Task: estimate the r²SCAN with HSE06 band edges result for a Hf vacancy defect in BaHfN₂ [P4/nmm].
Answer: zero phonon line (hole capture at charge -1) 1.37 eV, relaxation energy (hole capture at charge -1) 0.62 eV, mean phonon energy (hole capture at charge -1) 78 meV, classical barrier to nonradiative capture (hole capture at charge -1) 0.23 eV, emission peak if radiative (hole capture at charge -1) 0.75 eV and emission width at 300 K (hole capture at charge -1) 0.54 eV

Task: estimate the DFT-r2SCAN result for the 197Au Mössbauer spectrum of AuZn₂Sn [Cm].
Answer: quadrupole splitting (Au) -1.44 mm/s, field gradient Vzz (Au) -12.1 ×10²¹ V/m² and field gradient's asymmetry (Au) 0.88

Task: estimate the DFT-HSE06 result for In-site Mo in a-InGaZnO₄ (averaged over sites) (remark: this method missed its lab check; a learned potential made the glass; only 1 of 6 sites gave a value).
Answer: vertical level above valence band (charge +2 to +1) 2.94 eV, vertical level below conduction band (charge +2 to +1) -0.44 eV, vertical level above valence band (charge -1 to 0) 2.60 eV and vertical level below conduction band (charge -1 to 0) 0.18 eV

Task: estimate the r²SCAN + spin-orbit coupling result for Zr2CrPd [P4/mmm].
Answer: orbital moments (spins along c, Zr) -0.011 μB and orbital moments (spins along a, Zr) -0.010 μB

Q: What does r²SCAN+rVV10 and r²SCAN give for chalcopyrite LiGaTe2 [I-42d]?
A: The hole polaron mass is 0.49 m_e.

Q: What does r²SCAN+U give for Cu2Cr2O7 [Fdd2]?
A: The energy above hull is 56 meV/atom.

Task: estimate the DFT-r2SCAN result for V₆FePt [Amm2].
Answer: Curie temperature 340 K and Curie Weiss temperature -266 K

Task: estimate the r²SCAN + spin-orbit coupling result for BaAgBiSe₃ [P2₁/m] (remark: The undoped crystal's own electrons and holes change the coefficient by 10 μV/K or more up to 10¹⁸ per cm³ at 600 K and up to 10¹⁹ at 900 K, and the second set's often at heavier doping and lower temperature too. Those values, of which some even have their sign reversed, hang on the gap, and on giving electrons and holes the same relaxation time. r2SCAN usually makes a gap too narrow. HSE06 gives these bands a gap of 1.00 eV).
Answer: undoped Seebeck coefficient with scattering by density of states (300 K) -1042 μV/K

Q: What does r²SCAN shifted to the HSE06 gap give for K₂CrF₈ [C2/m]?
A: The calculated onset above band gap is 0.07 eV.

Task: estimate the DFT-r2SCAN result for the 197Au Mössbauer spectrum of Mg₃AuZn₈ [R3m].
Answer: quadrupole splitting (Au) -0.05 mm/s

Q: What does r²SCAN+rVV10 give for Hg(NH₂)Cl (mercury(II) amidochloride) [Pmma] (evaluated at temperature T = 300 K)?
A: The heat capacity weighted anharmonic linewidth percent of frequency is 5.9.

Q: What does r²SCAN+rVV10 give for Au(111) on PdSi(111) (MnP structure)?
A: The contact angle is 42 degrees.

Q: What does r²SCAN with HSE06 band edges give for W on Bi's site in Sr2Bi2O7 [Imma] (site 4d at 0.25 0.25 0.75) (remark: further charges may be stable)?
A: The transition level above valence band (+1/0) is 1.66 eV and the transition level below conduction band (+1/0) is 0.01 eV.

Task: estimate the r²SCAN+rVV10 shifted to the HSE06 gap result for C₂₁H₁₅NS₂ [P1̄].
Answer: Abbe number 5.4

Task: estimate the HSE06 + spin-orbit coupling result for Al0.25Ga0.75P0.3125Sb0.6875/InP on InP(001).
Answer: electron barrier from the first layer into the second -0.666 eV and calculated first layer's gap 1.214 eV

Q: What does HSE06 + spin-orbit coupling give for electrons in Ba₂ZrSnO₆ [Fm3̄m]?
A: The highest power factor over relaxation time (300 K) is 8.6 ×10¹⁰ W/(m K² s), the highest power factor over relaxation time (600 K) is 31 ×10¹⁰ W/(m K² s) and the highest power factor over relaxation time (900 K) is 59 ×10¹⁰ W/(m K² s).

Task: estimate the r²SCAN with HSE06 band edges result for Sm on Ba's site in scheelite-type BaWO4 [I41/a] (in the growth that favours it most) (remark: further charges may be stable).
Answer: formation energy with Fermi level in mid gap -0.59 eV

Task: estimate the DFT-r2SCAN result for the 197Au Mössbauer spectrum of NbCoAu [Cmcm].
Answer: quadrupole splitting (Au) -1.37 mm/s, field gradient Vzz (Au) -12.9 ×10²¹ V/m² and field gradient's asymmetry (Au) 0.05

Q: What does r²SCAN+rVV10 give for Ba₈Pt₃S [R3̄m]?
A: The net magnetic moment is 0.0 μB/atom.

Task: estimate the DFT-r2SCAN result for Ca3NS [C2/c].
Answer: net magnetic moment 0.0 μB/atom

Q: What does HSE06 + spin-orbit coupling give for Be₂Sn₂AsP₃ [C2]?
A: The undoped Seebeck coefficient (900 K) is 19 μV/K.

Task: estimate the r²SCAN + spin-orbit coupling result for VAlB₄ [Immm].
Answer: magnetic anisotropy constant 0.0049 MJ/m³ and magnetic anisotropy energy 0.0015 meV per magnetic atom

Task: estimate the DFT-HSE06 result for the Gd 3d5/2 core level of fergusonite gadolinium orthoniobate.
Answer: binding energy from the valence band top 1179.51 eV

Task: estimate the DFT-r2SCAN result for Y₁₂Co₆Pb [Im3̄].
Answer: mean spins by Hirshfeld partitioning (Co) 0.81 μB

Task: estimate the DFT-r2SCAN result for Ti3PtBe8 [R3m].
Answer: field gradient Vzz (Pt) -0.87 ×10²¹ V/m² and field gradient's asymmetry (Pt) 0.00

Q: What does DFT-r2SCAN give for YPtAu [I4mm]?
A: The quadrupole coupling size (Au) is 184 MHz and the highest NQR line (Au) is 92.1 MHz.

Task: estimate the HLE17 result for filled skutterudite CeFe4P12 [Im-3] (on the r2SCAN structure).
Answer: calculated band gap 0.4 eV
When it is measured, the band gap is 0.1 eV (filled skutterudite, NMR).

Q: What does r²SCAN+U give for Sr₂MnMoO₆ [I4/m]?
A: The rms displacement along one axis at 298 K (Sr) is 0.086 Å, the rms displacement along one axis at 298 K (Mn) is 0.061 Å, the rms displacement along one axis at 298 K (Mo) is 0.058 Å and the rms displacement along one axis at 298 K (O) is 0.095 Å.

Q: What does r²SCAN + spin-orbit coupling give for Ni₅Rh₅Pt₂ [C2/m]?
A: The magnetic anisotropy constant is 1.46 MJ/m³, the magnetic anisotropy energy is 0.14 meV per magnetic atom, the magnetic anisotropy field is 5.0 T, the magnetic hardness parameter is 1.84 and the bound on the energy product is 108 kJ/m³.

Task: estimate the r²SCAN with HSE06 band edges result for a Sn vacancy defect in BaZn₃Sn₄O₁₂ [Im3̄].
Answer: transition level above valence band (0/-4) 1.79 eV and transition level below conduction band (0/-4) 1.16 eV

Q: What does DFT-r2SCAN give for Sc₄MgIr₂Zn [R3̄m]?
A: The quadrupole coupling size (Ir) is 35.1 MHz and the highest NQR line (Ir) is 17.6 MHz.

Task: estimate the DFT-HSE06 result for a pair made of Be-site Li and Be-site Li in alpha-beryllia (remark: the host may rearrange around Li_Be–Li_Be(+1)).
Answer: net spin moment (charge +1) 1 μB